Computed values

amorphous SiO2 surface bearing 4.1 OH groups per nm², reaction C5H9O2* + H2O → tBuCOOH + OH* at a full inhibitor layer of pivalic acid (bound by tBuCOOH + OH* → C5H9O2* + H2O; 2.8 per nm²), supercell area 1.45 nm², p_gas = 10 Pa
functional: transition-state theory on HSE06-D3(BJ)//r²SCAN+rVV10
remark: r2SCAN+rVV10 missed its lab check on layers' densities and losses; a higher saddle may lie on the way; one patch of a glass that a learned potential made; the slab has a lower form
Arrhenius activation energy of the reaction from the adsorbed state (250 °C): 0.71 eV
log10 of the rate constant of the reaction from the adsorbed state in s⁻¹ (250 °C): 3.6
log10 of the reverse rate constant in s⁻¹ (250 °C): 4.7
log10 of the reaction probability per collision (250 °C): -7.6

Si(111), with one OH on each top Si atom, reaction O-H* + SiMe3(NMe2) → O-SiMe3* + HNMe2 (first ligand exchange), lateral cell area of 1.15 nm²
functional: ωB97M-V//r²SCAN+rVV10 with a CCSD(T) cluster correction
remark: not checked against measurements
adsorption energy before reaction (negative if bound): -0.72 eV
reaction energy (from the separated reactants to the separated products): -0.90 eV
reaction energy (from the separated reactants to the adsorbed products, before desorption): -1.31 eV
desorption energy of the gaseous product: 0.42 eV

θ-Al2O3 (C2/m), F_O, charge 0, spin 1/2, on the O site with 3 Al at a mean 1.79 Å, about Cs symmetry, nucleus: F with 3 Al at 1.81 to 1.98 Å, part of the defect, 1.97 Å from the atom with the most spin
functional: r²SCAN on HSE06 geometries
remark: this charge is never the stable one; in a test radical the isotropic part was over 25% off the all-electron value
isotropic ¹⁹F hyperfine coupling a: 1720 MHz
axial ¹⁹F hyperfine coupling b (A∥ = a + 2b): 114 MHz

single Cu adatom on Ru(0001) covered by one pseudomorphic Ni layer
functional: transition-state theory on r²SCAN+rVV10 with PBEsol's prefactor
remark: not checked against measurements; the added element's arrangement is assumed; only a scale, as the barrier is under 3 kT
rate per path of hopping in the easiest direction (100 °C): 1.6e+11 s⁻¹
rate per path of hopping in the easiest direction (250 °C): 3.4e+11 s⁻¹
rate per path of hopping in the easiest direction (400 °C): 5e+11 s⁻¹

the Si vacancy on Si-terminated C49 ZrSi2(130), ideal cut, lowest-energy termination
functional: RPBE
remark: the same calculation in r2SCAN missed its lab check on pure metals' adatoms; this ideal face wouldn't be stable in equilibrium
migration barrier (along [001]): 0.19 eV

low-density amorphous structure of InGaZnO4 at 5.53 grams per cubic centimetre, Zn atom (bonded to 4 O; 2.56 Å from the defect) at an O vacancy holding two H (charge 0; as two H on metals; the missing O was bonded to 1 Ga and 2 Zn; nearest metals Zn at 1.7 Å, Ga at 2.2 Å, Zn at 2.6 Å, Zn at 3.3 Å and Ga at 3.7 Å)
functional: HSE06 on r²SCAN geometries
remark: such values missed their lab check; a learned potential made the glass; includes a lasting rearrangement of the glass
quadrupole coupling C_Q of ⁶⁷Zn: -32.4 MHz

gas-phase dissociative electron attachment e⁻ + HiPr-amd → iPr-amd + H⁻, parent molecule: N,N'-diisopropylacetamidine
functional: B2GP-PLYP-D3(BJ)//ωB97X-D3(BJ)
remark: not checked against measurements
thermochemical threshold energy at 0 K: 3.59 eV

amorphous indium gallium zinc oxide with an atomic ratio of In:Ga:Zn = 3:1:1, O atom (bonded to 2 In and 2 Ga at 1.91 to 2.19 Å), defect-free, melt-quenched sample 1
functional: LAK on r²SCAN geometries
remark: such values missed their lab check; a learned potential made the glass
quadrupole coupling C_Q of ¹⁷O: -2.17 MHz

gas-phase reaction Hf(OiPr)4 + NH3 → Hf(NH2)(OiPr)3 + iPrOH
functional: r²SCAN-D4//PBE0-D3(BJ)
remark: not checked against measurements; the saddle lies below the separated products; the barrier from the reactants' complex may be much higher
activation enthalpy at 298 K (one step, from separated reactants): 30.9 kJ/mol

monoclinic HfO2 (P21/c), Ru on Hf's site, net spin 1 μB at charge -1 and 0 μB at charge -2
functional: HISS
mass-weighted displacement ΔQ between the charge states (-1/-2): 1.80 amu^½ Å
largest displacement of an atom between the charge states (-1/-2): 0.13 Å

TS of the addition channel leading to MoO(NH2NH)(OH)Br2 in the gas-phase reaction of MoO2Br2 with N2H4, singlet pathway
functional: ωB97X-D3(BJ)
magnitude of the imaginary frequency: 1529 cm-1
total Hirshfeld charge on the first reactant's atoms: -0.21 e

M-phase (P21/c) Hf0.5Zr0.5O2 (001) film with 6 layers of metal ions and vacuum on both sides, alternating Hf and Zr planes, in-plane lattice parameters relaxed, as-cut areas used, clean surfaces
functional: r²SCAN+rVV10
remark: not checked against measurements; the film left that phase as it relaxed, and what it became depends on the search
effective coordination number in cation layer 1 (counted from the surface, mean of both faces): 5.1
effective coordination number in cation layer 2 (counted from the surface, mean of both faces): 6.2
effective coordination number in cation layer 3 (counted from the surface, mean of both faces): 6.5

magnesium- and titanium-codoped wurtzite GaN, with 8.33% and 8.33% of cation sites occupied, respectively, zero stress, one Ga40Mg4Ti4N48 special quasirandom structure (SQS), single-domain
functional: DFT (r2SCAN)
remark: not checked against measurements
elastic constant C11: 330 GPa
elastic constant C12: 132 GPa
elastic constant C13: 102 GPa
elastic constant C33: 338 GPa
elastic constant C44: 88 GPa

the gas-phase dissociative ionization e⁻ + W(NtBu)2(NMe2) → W(NtBu)(NMe2)⁺ + NtBu + 2 e⁻
functional: ωB97M-V//ωB97X-D3(BJ)
remark: not checked against measurements; a ground state's spin is unsure; spin-contaminated
thermochemical threshold energy at 0 K: 11.91 eV

wurtzite Al0.67Sc0.33N with 12.5% Lu on the cation sublattice, zero pressure, one Al26Sc16Lu6N48 SQS
functional: DFT-PBEsol
static permittivity perpendicular to c (at fixed strain): 10.57
static permittivity along c (at fixed strain): 16.21

BN (F-43m), Zr on B's site, charge +1, no free-carrier scattering
functional: HSE06 (partly with r²SCAN force constants) + T-matrix and Boltzmann transport
remark: the same calculation in r2SCAN missed its lab check on dopants that give free carriers; the defect's scattering is probably a little low; from a small supercell, whose images affect the defect strongly
threshold defect concentration (lowering the lattice thermal conductivity at 300 K by 10%): 2.4e+18 cm⁻³
threshold defect concentration (lowering the lattice thermal conductivity at 300 K by 50%): 3.9e+19 cm⁻³

gaseous SiMe(vinyl), name: methyl(vinyl)silicon
functional: PBE0-D3(BJ)//ωB97X-D3(BJ)
remark: not checked against measurements
vertical ionization energy: 8.00 eV
adiabatic ionization energy: 7.52 eV
vertical electron affinity: 0.67 eV
adiabatic electron affinity: 0.86 eV
anion vertical detachment energy: 0.98 eV

Ta(CO) adsorbed on Si-terminated TaSi2(10-12)
functional: rev-vdW-DF2
remark: this method missed its lab check; the surface itself rearranges
formation energy (against Ta(s), CH4(g), H2O(g) and H2(g)): 1.28 eV

GeSi3 (P-4m2), Na on Si's site, an ordered alloy, on the 2g site with 2 Si + 2 Ge neighbours at a mean 2.38 Å
functional: hybrid DFT (HSE06)
remark: this method missed its lab check on levels
emission width at 300 K (electron capture at charge +1): 0.23 eV

amorphous indium gallium zinc oxide with an atomic ratio of In:Ga:Zn = 5:1:3, O atom (bonded to 3 In; 3.36 Å from the defect) at interstitial H (charge +1; as a hydroxyl; nearest metals In at 2.5 Å, In at 2.7 Å, Zn at 2.8 Å, In at 2.9 Å and In at 3.0 Å)
functional: DFT (r2SCAN)
remark: not checked against measurements; a learned potential made the glass; without the cell's charged background, about 0.2 eV higher per unit of positive charge; with the core hole its sign may differ
initial-state O 1s binding-energy shift (relative to its element's mean in the defect-free film): -0.04 eV
initial-state O 1s binding-energy shift (relative to the same atom without the defect): 0.01 eV

cleavage of chlorine from surface-bound WO2Cl, with WO2 and Cl both staying adsorbed, on tetragonal WSi2(112) terminated by silicon
functional: optB88-vdW//rev-vdW-DF2
remark: this method puts whole depositions too far uphill; the surface itself rearranges
reaction energy (each species adsorbed separately): -0.08 eV

Cu (111), bare, reaction HfCp(NMe2)3 → Hf(C5H5)(NMe2)2* + NMe2* (HfCp(NMe2)3 = (cyclopentadienyl)tris(dimethylamido)hafnium) at a full inhibitor layer of 1-hexyne (bound by BuCCH → C6H9* + ½ H2; 6.1 per nm²), supercell area 1.48 nm², p_gas = 10 Pa
functional: transition-state theory on optB88-vdW//r²SCAN+rVV10
remark: not checked against measurements; a surface atom is drawn up, over an unknown barrier; from a constrained structure, not a true saddle; its electronic state is in doubt; with estimated vibrations
log10 of the rate constant of the reaction from the adsorbed state in s⁻¹ (250 °C): -29.3

RP Sr2HfO4, (001) film under -2% biaxial strain, Pbca, axes of the ideal Ruddlesden-Popper cell with a ≤ b
functional: PBEsol on r²SCAN+rVV10 geometries
remark: not checked against measurements
mean Born effective charge of Sr along a: 2.35 e
mean Born effective charge of Sr along b: 2.35 e
mean Born effective charge of Sr along c: 2.72 e
mean Born effective charge of Hf along a: 5.65 e
mean Born effective charge of Hf along b: 5.65 e
mean Born effective charge of Hf along c: 4.87 e

c-CeO2(111) (fluorite, Fm-3m, free-standing slab, 6 cation layers), pristine surface
functional: r²SCAN+rVV10
remark: not checked against measurements
spacing between cation layers 1 and 2 (counted from the surface, mean of both faces): 3.111 Å
spacing between cation layers 2 and 3 (counted from the surface, mean of both faces): 3.135 Å
spacing between cation layers 3 and 4 (counted from the surface, mean of both faces): 3.133 Å

the gas-phase dissociation CF3CN → CF2CN + F, parent molecule: trifluoroacetonitrile
functional: CCSD(T)//ωB97X-D3(BJ)
remark: not checked against measurements
bond dissociation energy at 0 K: 5.07 eV

single Au adatom on freestanding single-layer h-BN with an B-centred tetravacancy (central B and its three neighbours removed)
functional: r²SCAN+rVV10
remark: not checked against measurements; leaving the opening costs more
barrier to pass through the sheet from where it lands: 0.12 eV

Y-substituted SrTiO3 perovskite (2 Y replacing Ti, 1 O vacancy, 4-f.u. cell), lowest-energy configuration found, zero stress, space group Pm, pseudocubic axes a ≤ b ≤ c, single-domain response at 0 K and constant strain
functional: DFT-PBEsol
remark: the same calculation in r2SCAN+rVV10 missed its lab check; omits the quantum motion that keeps real SrTiO3 non-polar
lowest principal static permittivity: 16.9
middle principal static permittivity: 20.0
highest principal static permittivity: 28.0

the gas-phase reaction SeH(OMe) → Se + MeOH
functional: transition-state theory on r²SCAN-D4//PBE0-D3(BJ)
remark: not checked against measurements; the products need a change of spin
log10 of the high-pressure rate constant in s⁻¹ (200 °C): -4.7
log10 of the high-pressure rate constant in s⁻¹ (300 °C): -1.6
log10 of the high-pressure rate constant in s⁻¹ (400 °C): 0.6

an interstitial O2 molecule in amorphous In-Ga-Zn oxide (In:Ga:Zn = 2:1:3), at a site beside a void where it rests at charge 0 as a triplet O2 molecule, with O bonded to In at 2.63 Å, and O bonded to no metal
functional: hybrid DFT (HSE06)
remark: a learned potential made the glass; not checked against measurements, and a related check on crystals missed; one site in one model
effective correlation energy U: 0.03 eV

the aqueous equilibrium [Pb(H2O)6]²⁺ + CH2N5⁻ ⇌ [Pb(CH2N5)(H2O)4]⁺ + 2 H2O, ligand, in any protonation state: 5-aminotetrazolate
functional: r²SCAN-D4/SMD//B3LYP-D4 with 12 explicit outer waters
remark: the same calculation in ωB97M-V/SMD missed its lab check; the method's mean absolute error on like measurements is 1.9 log units
log10 of the binding constant at 25 °C: 2.5

the Σ33 (554)[1-10] symmetric tilt grain boundary in bcc W
functional: DFT-PBEsol
remark: not checked against measurements
work of separation: 5.23 J/m²

reactant complex of the gas-phase ligand exchange MoO2Cl2 + SiH3N(CH3)2 → MoO2(N(CH3)2)Cl + SiH3Cl, singlet state
functional: ωB97X-D3(BJ)
Mo-Cl distance (bond that the reaction breaks): 2.34 Å
Mo-Cl Mayer bond order (bond that the reaction breaks): 0.87
Si-N distance (bond that the reaction breaks): 1.81 Å
Si-N Mayer bond order (bond that the reaction breaks): 0.81
Mo-N distance (bond that the reaction forms): 2.31 Å
Mo-N Mayer bond order (bond that the reaction forms): 0.42